Calculated properties

[r²SCAN] ordered Ba0.5Sr0.5HfO3 in #225 (remark: doubtful: it includes the strain energy of another functional's geometry): ΔE relative to the P4/mmm ordered structure (33% unlike pairs) = 3.789 meV per atom